compound	space group	system	theory	result
orthorhombic PtCuAsS$_{2}$	Cmc2$_{1}$	uniaxial [010] strain of +1.2%	r2SCAN	maximum first-shell As–neighbour separation r$_{max}$ 2.461 Å; average transverse strain -0.377 %
monoclinic Al$_{3}$B$_{5}$As$_{8}$	Pm	at 1.5 GPa	PBE+D3(BJ)	maximum first-shell As–neighbour separation r$_{max}$ 2.177 Å; volumetric strain -1.880 %
laffittite (AgHgAsS$_{3}$)	-	biaxially strained by +0.5% in the (001) plane	PBE	maximum first-shell As–neighbour separation r$_{max}$ 2.333 Å; lattice strain perpendicular to the (001) planes -0.440 %
orthorhombic CuAsF$_{4}$	Cmmm	at 9 GPa	PBEsol	maximum first-shell As–neighbour separation r$_{max}$ 2.129 Å; volumetric strain -9.131 %
orthorhombic Mg$_{3}$PAs	Pmm2	biaxially strained by +3% in the (010) plane	PBEsol	maximum first-shell As–neighbour separation r$_{max}$ 2.720 Å; lattice strain perpendicular to the (010) planes -1.539 %
monoclinic In$_{3}$GaN$_{3}$As	Pm	uniaxial [100] strain of -1.2%	r2SCAN	maximum first-shell As–neighbour separation r$_{max}$ 2.503 Å; average transverse strain 0.378 %
orthorhombic As$_{4}$S$_{4}$TeSe	Imm2	-	r2SCAN+D3(BJ)	maximum first-shell As–neighbour separation r$_{max}$ 2.492 Å
orthorhombic Li$_{3}$AsO$_{4}$	Pmn2$_{1}$	uniaxial [001] strain of -1.2%	PBEsol	maximum first-shell As–neighbour separation r$_{max}$ 1.724 Å; average transverse strain 0.270 %
Sn2AsF	Pmn21	at 1.5 GPa	rev-vdW-DF2	maximum first-shell As–neighbour separation r$_{max}$ 2.772 Å; volumetric strain -5.071 %
orthorhombic TiWAs$_{2}$	Imm2	biaxially strained by +1% in the (010) plane	PBEsol	maximum first-shell As–neighbour separation r$_{max}$ 2.585 Å; lattice strain perpendicular to the (010) planes -0.956 %
monoclinic NaLiAs$_{2}$Se$_{4}$	Cm	uniaxial [010] strain of -2%	PBEsol	maximum first-shell As–neighbour separation r$_{max}$ 2.745 Å; average transverse strain 0.618 %
In2Ga2PAs2Sb	Pmm2	-1.6% uniaxial strain along [001]	PBEsol	maximum first-shell As–neighbour separation r$_{max}$ 2.618 Å; average transverse strain 0.566 %
orthorhombic GaAlNAs	Pmm2	-	r2SCAN	maximum first-shell As–neighbour separation r$_{max}$ 2.378 Å
In4PAs3	Cmm2	+1.2% biaxial strain in the (100) plane	PBE	maximum first-shell As–neighbour separation r$_{max}$ 2.697 Å; lattice strain perpendicular to the (100) planes -0.845 %
orthorhombic GaAl$_{5}$As$_{6}$	Pmm2	biaxially strained by +1.5% in the (001) plane	PBE	maximum first-shell As–neighbour separation r$_{max}$ 2.506 Å; lattice strain perpendicular to the (001) planes -1.418 %
monoclinic TaNbW$_{2}$As$_{8}$	Cm	biaxially strained by -1% in the (100) plane	r2SCAN	maximum first-shell As–neighbour separation r$_{max}$ 2.996 Å; lattice strain perpendicular to the (100) planes 0.675 %